compound & case & method & remark & result \\
\hline
normal Si–Si bond plus one extra H atom near the interface of SiO$_{2}$ with Si$_{0.75}$Ge$_{0.25}$(001) pseudomorphically strained to Si & 1.6 Å into the Si0.75Ge0.25 from interface 1 & r²SCAN & one site in one model; a metastable level in HSE06; its depth differs with its charge; the same calculation in HSE06 missed its lab check & transition level above valence band of Si0.75Ge0.25 (+1/0) 0.40 eV; transition level above valence band of Si0.75Ge0.25 (0/-1) 0.30 eV \\
interstitial H defect in the near-interface region of a HfO$_{2}$/SiO$_{2}$/Si$_{0.75}$Ge$_{0.25}$(001) stack with the Si$_{0.75}$Ge$_{0.25}$ strained to match Si & 1.3 Å into the amorphous SiO2 from interface 1, the upper (001) face of Si0.75Ge0.25 against SiO2, bonded to 1 Si at charge +1, bonded to 1 Si at charge -1 & r²SCAN & one site in one model; one charge is only metastable; its rebonding leaves an atom further out short of a bond; the same calculation in HSE06 missed its lab check & transition level above valence band of Si0.75Ge0.25 (0/-1) -0.28 eV \\